crystal & case & method & remark & (-1/-2) charge transition level above the Si VBM [eV] \\
\hline
Pt_Si–H near the SiO$_{2}$-on-Si(001) interface, model 3 & 3.4 Å into the Si from interface 1 & TASK & one site in one model; one charge is only metastable; not checked against measurements & 1.19 \\